First-principles data

Task: estimate the r²SCAN result for orthorhombic Pd4Mg9Y11 (Cmmm, No. 65).
Answer: mean Bader charge (Mg) -0.26 e

Q: What does r²SCAN give for orthorhombic SnAl2Ca6 (Immm, No. 71)?
A: The states at Fermi level is 0.41 per eV per atom and the unenhanced Sommerfeld coefficient is 8.82 mJ/(mol K²).

Task: estimate the r²SCAN result for Ca2BeGe2O7 (P-421m).
Answer: rms displacement at 298 K (O, perpendicular to c) 0.124 Å

Q: What does r²SCAN + spin-orbit coupling give for monoclinic IrRhCo2Se8 (P2/m, No. 10)?
A: The magnetic anisotropy constant is 0.31 MJ/m³ and the magnetic anisotropy energy is 0.21 meV per magnetic atom.